Calculated properties

| compound | system | method | remark | ΔE_B(In 3d) with respect to the pristine-film In average [eV] |
|---|---|---|---|---|
| amorphous InGaZnO4 | In atom (with a share of the trapped electrons; neighbours O at 2.12, 2.14 and 2.17 Å; nearest metal Zn at 2.62 Å; 2.55 Å from the defect) at interstitial H (charge -1; as a hydroxyl; nearest metals In at 2.6 Å, Zn at 2.6 Å, Ga at 2.7 Å, Ga at 2.8 Å and In at 3.0 Å) | HSE06 ΔSCF on r²SCAN geometries | not checked against measurements; a learned potential made the glass; metals trap two of the electrons, and in HSE06 such forms are almost never as stable as charge +1; includes a lasting rearrangement of the glass; without the cell's charged background, about 0.2 eV higher per unit of positive charge | -0.30 |